{"compound": "SiH3F* on Mo(321)", "method": "rev-vdW-DF2", "remark": "some starts fell apart, so it may be short-lived", "smallest bond length between Si of the adsorbate and Mo of the surface [Å]": 2.47, "smallest bond length between H of the adsorbate and Mo of the surface [Å]": 1.81, "adsorbate F–Si bond length [Å]": 1.61, "largest Si-H bond length inside the adsorbate [Å]": 1.78}